First-principles data

1. Na3Bi4Te8 (space group P-3m1), (01-13) surface: r2SCAN+rVV10 surface energy 0.4 J m⁻²
2. (01-11) trigonal TiP2O7NH3 surface (space group P3, No. 143): r2SCAN+D4 surface energy 0.8 J m⁻²
3. tetragonal intermetallic Pt4Pb (space group P4/m, No. 83): DFT-PBEsol heat of formation 0.0 eV atom⁻¹
4. Co2Sn3Te3 (space group P21/c): r2SCAN+rVV10 shear modulus of elasticity 57 GPa, modulus of elasticity in tension 139 GPa
5. orthorhombic Nb8Si11As5 (space group Amm2, No. 38): DFT-r2SCAN heat of formation -0.6 eV atom⁻¹
6. hexagonal Co3Ge (cobalt germanide) (space group P-6m2, No. 187): DFT-PBEsol computed VBM–CBM gap 0.0 eV
7. TiW2N4 (space group Pnnm): DFT-r2SCAN heat of formation -1.0 eV atom⁻¹
8. triclinic Mn2O5Te (space group P-1, No. 2): r2SCAN+U+rVV10 heat of formation -1.7 eV atom⁻¹
9. monoclinic InAg23BAs7S32 (space group Cm, No. 8): r2SCANh ρ 4.85 g/cm3, ΔE vs. competing phases 19 meV atom⁻¹
10. tetragonal intermetallic Cu3Ag (space group P4/nmm, No. 129): DFT-r2SCAN shear modulus of elasticity 34 GPa, modulus of elasticity in tension 94 GPa
11. monoclinic CuBF6 (space group P2_1/c, No. 14): r2SCAN+rVV10 ρ 3.66 g/cm3, ΔE vs. competing phases 27 meV atom⁻¹, cohesive energy E_c 4.30 eV atom⁻¹
12. rhombohedral Zr3CoCsSiS3 (space group R-3m, No. 166): DFT-r2SCAN mean atomic volume 20 Å3/atom
13. Ba6Zn2Ta3WO18 (space group I4/mmm), (114) surface: DFT-r2SCAN surface energy 1.1 J m⁻²
14. rhombohedral ZrSc2CsAsTe3 (space group R3m, No. 160): DFT-r2SCAN mean atomic volume 29 Å3/atom
15. hexagonal LaRh6As4 (lanthanum rhodium arsenide) (space group P-6m2, No. 187): DFT-r2SCAN heat of formation -0.8 eV atom⁻¹
16. trigonal Cr9Si2O15(CH3)2(BO3) (space group P3, No. 143): r2SCAN+U+rVV10 energy cost of exfoliation per unit area (ΔE_exf) 5.0 meV Å⁻²
17. orthorhombic TaCaNaKAs3 (space group Pnma, No. 62): DFT-r2SCAN mean atomic volume 27 Å3/atom
18. monoclinic Cs8S4H7Se3F (space group Pm, No. 6): r2SCAN+rVV10 heat of formation -1.1 eV atom⁻¹
19. Na2Ge2O3 (space group I213): PBE0 magnetic moment per atom 0.0 μB per atom
20. Ba3Si4S (space group I4/mcm), interstitial H: the study of a defect (r2SCAN, against HSE06's band edges, with one trapped carrier's self-interaction removed) E_form (mid-gap Fermi level, growth conditions favoring the defect) 1.02 eV
21. TaNb2O6 (space group P21/c): DFT-r2SCAN ρ 7.23 g/cm3, ΔE vs. competing phases 32 meV atom⁻¹, cohesive energy E_c 7.03 eV atom⁻¹
22. monoclinic NbHf3Si4As4 (space group C2/m, No. 12): DFT-r2SCAN bulk modulus K 139 GPa
23. tetragonal intermetallic Au4Hg2Cd3 (space group I4/mmm, No. 139): DFT-r2SCAN ρ 14.28 g/cm3, ΔE vs. competing phases 54 meV atom⁻¹, cohesive energy E_c 2.08 eV atom⁻¹, density of states at the Fermi level 0.30 per eV per atom
24. monoclinic Li3YI6 (lithium yttrium iodide) (space group C2, No. 5): DFT-r2SCAN bulk modulus K 13 GPa
25. hexagonal Th2Fe2Cl (thorium iron chloride) (space group P6_3/mmc, No. 194), (0001) surface plane: DFT-r2SCAN surface energy 0.3 J m⁻²
26. orthorhombic intermetallic Nb4W2AuHg (space group Pmma, No. 51): DFT-r2SCAN bulk modulus K 192 GPa
27. monoclinic BeB6C (space group C2/m, No. 12): DFT-HSE06 computed smallest direct gap 1.41 eV
28. Fe3Co (space group P4/mmm): DFT-r2SCAN mean atomic volume 11 Å3/atom
29. trigonal ScZrHg2B3 (scandium zirconium mercury boride) (space group P-3m1, No. 164): DFT-r2SCAN heat of formation -0.7 eV atom⁻¹
30. orthorhombic In2AlN3 (indium aluminum nitride) (space group Cmc2_1, No. 36): DFT-r2SCAN mean atomic volume 14 Å3/atom
31. tetragonal Rb2SnTe5 (rubidium tin telluride) (space group I4/mcm, No. 140): r2SCAN+rVV10 bulk modulus K 20 GPa
32. triclinic Ti16Ge8O47Se (space group P1, No. 1), ISPIN = 1: DFT-HSE06 mean atomic volume 20 Å3/atom